Computed values

* BN (space group F-43m), C on B's site next to a vacancy of B, charge -1, spin 1/2, about Cs symmetry, nucleus: B with 4 N at 1.52 to 1.59 Å, 1.52 Å from the atom with the most spin, mean of 2 alike: r2SCAN on HSE06 geometries (remark: in a test radical the isotropic part was over 25% off the all-electron value) isotropic ¹¹B hyperfine coupling a -19.9 MHz, axial ¹¹B hyperfine coupling b (A∥ = a + 2b) 2.66 MHz
* cubic MgO (space group Fm-3m), N<sub>O</sub>-B<sub>Mg</sub> pair, charge -1, spin 1/2, about Cs symmetry, nucleus: B with 1 N at 1.42 Å, 1 O at 1.50 Å and 1 Mg at 2.38 Å, part of the defect and with the most spin: HSE06 (remark: this charge is never the stable one; in a test radical the isotropic part was over 25% off the all-electron value) isotropic ¹¹B hyperfine coupling a 771 MHz, axial ¹¹B hyperfine coupling b (A∥ = a + 2b) 33.6 MHz